Computed values

At the r2SCAN meta-GGA level, PbCaSb2O8 in Imm2 shows a mean atomic volume of 12.9 A^3/atom.
At the r2SCAN+rVV10 level, ScSmS3 in Cmcm shows a mean atomic volume of 21.0 A^3/atom.
At the r2SCAN meta-GGA level, Ga2SrBaSe5 in Pbca shows a mean atomic volume of 28.4 A^3/atom.
At the r2SCAN meta-GGA level, RuCaSb2Te6 in Pm shows a mean atomic volume of 33.7 A^3/atom.